Calculations on cubic ordered Mg$_{0.75}$Cd$_{0.25}$O (Pm$\bar{3}$m) ((001) in-plane biaxial strain of +2%) with DFT-PBEsol yield a hole eff. mass (directional harmonic avg.) of 0.601 m0, an energy difference ΔE with respect to the unstrained lattice of 6.515 meV per atom and an average of the two in-plane principal stresses (tension taken as positive) of 4.897 GPa.